| Compound | Space group | Case | Theory | Total magnetic moment per cell [μB] | Largest local spin magnetic moment μ$_{spin}$ [μB] |
|---|---|---|---|---|---|
| Cd1 Cl1 H1 O1 | P6$_{3}$mc | N-for-O substitution (NO), 1 in 8 | r2SCAN+D4 | 1 | 0.192 |